formula  symmetry  system  functional  remark  HSE06 BTE lattice thermal conductivity κL in the best-conducting direction at 600 K [W/(m·K)]  HSE06-BTE average κ_lat at 600 K with no isotope scattering [W/(m·K)]  phonon thermal conductivity along a at 600 K from the BTE with HSE06 force constants [W/(m·K)]  phononic thermal conductivity κph parallel to the crystallographic b axis at 600 K from the BTE at the HSE06 level [W/(m·K)]  c-axis κl at T = 600 K obtained by solving the BTE at the HSE06 level [W/(m·K)]
VSiO3  #148  temperature: 600  HSE06  without scattering by spins  14.14  13.76  14.14  14.14  12.94
MgV2O4  #88  temperature: 600  HSE06  without scattering by spins  13.77  13.76  13.77  13.77  13.64